Simulation summary

| compound | system | functional | remark | result |
|---|---|---|---|---|
| unsupported 6-cation-layer Hf0.5Zr0.5O2 (100) slab cleaved from the monoclinic P21/c phase | Hf planes alternating with Zr planes, H2O coverage: 3 per 27 Å² cell on each face | r2SCAN+rVV10 | not checked against measurements | mean Bader charge of the cations in cation layer 1, counted inward from the surface and averaged over the two faces 2.67 e; mean Bader charge of the cations in cation layer 2, counted inward from the surface and averaged over the two faces 2.67 e; mean Bader charge of the cations in cation layer 3, counted inward from the surface and averaged over the two faces 2.66 e |
| unsupported 6-cation-layer ZrO2 (010) slab cleaved from the monoclinic P21/c phase | bare slab, in-plane cell relaxed, areas from the unrelaxed cell | r2SCAN+rVV10 | not checked against measurements | mean Bader charge of the cations in cation layer 1, counted inward from the surface and averaged over the two faces 2.62 e; mean Bader charge of the cations in cation layer 2, counted inward from the surface and averaged over the two faces 2.66 e; mean Bader charge of the cations in cation layer 3, counted inward from the surface and averaged over the two faces 2.67 e |
| unsupported (100) nanosheet of 6 cation layers taken from the θ polymorph of Al2O3 (C2/m) | indexed on a 11.8 × 2.9 × 5.6 Å cell, 2×1 cell, with 1 × (O replaced by 2 F) on each face per 33 Å² cell | r2SCAN+rVV10 | not checked against measurements | mean Bader charge of the cations in cation layer 1, counted inward from the surface and averaged over the two faces 2.51 e; mean Bader charge of the cations in cation layer 2, counted inward from the surface and averaged over the two faces 2.50 e; mean Bader charge of the cations in cation layer 3, counted inward from the surface and averaged over the two faces 2.50 e |
| freestanding (001)-oriented HfO2 thin film 12 cation layers thick, cut from the ferroelectric orthorhombic Pca2_1 phase | polar c axis, 1 O²⁻ moved from the negative face to the positive face per 1×2 surface supercell of 52 Å² | r2SCAN+rVV10 | not checked against measurements | mean QTAIM charge of the cations in cation plane 1 from the surface at the positive end of the polarization 2.57 e; mean QTAIM charge of the cations in cation plane 2 from the surface at the positive end of the polarization 2.65 e; mean QTAIM charge of the cations in cation plane 3 from the surface at the positive end of the polarization 2.66 e; mean QTAIM charge of the cations in cation plane 4 from the surface at the positive end of the polarization 2.66 e; mean QTAIM charge of the cations in cation plane 5 from the surface at the positive end of the polarization 2.66 e; mean QTAIM charge of the cations in cation plane 6 from the surface at the positive end of the polarization 2.66 e |
| a free-standing (11-20) film of 8 cation layers cut from wurtzite (P63mc) GaN | bare | r2SCAN+rVV10 | not checked against measurements | mean Bader charge of the cations in cation layer 1, counted inward from the surface and averaged over the two faces 1.52 e; mean Bader charge of the cations in cation layer 2, counted inward from the surface and averaged over the two faces 1.62 e; mean Bader charge of the cations in cation layer 3, counted inward from the surface and averaged over the two faces 1.61 e; mean Bader charge of the cations in cation layer 4, counted inward from the surface and averaged over the two faces 1.62 e |
| a free-standing (-201) film of 8 cation layers cut from β (C2/m) Ga2O3 | indexed on a 12.2 × 3.0 × 5.8 Å cell, bare | r2SCAN+rVV10 | not checked against measurements | mean Bader charge of the cations in cation layer 1, counted inward from the surface and averaged over the two faces 1.93 e; mean Bader charge of the cations in cation layer 2, counted inward from the surface and averaged over the two faces 1.93 e; mean Bader charge of the cations in cation layer 3, counted inward from the surface and averaged over the two faces 1.95 e; mean Bader charge of the cations in cation layer 4, counted inward from the surface and averaged over the two faces 1.95 e |
| unsupported 8-cation-layer slab model of the rutile (P42/mnm) SnO2 (001) surface | nothing adsorbed on either face | r2SCAN+rVV10 | not checked against measurements | mean Bader charge of the cations in cation layer 1, counted inward from the surface and averaged over the two faces 2.35 e; mean Bader charge of the cations in cation layer 2, counted inward from the surface and averaged over the two faces 2.58 e; mean Bader charge of the cations in cation layer 3, counted inward from the surface and averaged over the two faces 2.59 e; mean Bader charge of the cations in cation layer 4, counted inward from the surface and averaged over the two faces 2.60 e |